Calculated properties

According to r2SCAN ΔSCF on HSE06 geometries, a Zr atom (bonded to 7 O at 2.08 to 2.23 Å; 2.2 Å from the defect's centre; 4.0 Å into the amorphous ZrO2 from the interface) at an O vacancy (charge +2; 4.1 Å into the amorphous ZrO2 from the interface) in a stack of amorphous ZrO2 on amorphous Al2O3 (remark: atoms' shifts narrowly missed their lab check; one small model of the interface; includes a wider rearrangement of the stack) has a core-level Zr 3d binding-energy shift (relative to the mean line inside the amorphous ZrO2 without the defect) of 0.47 eV.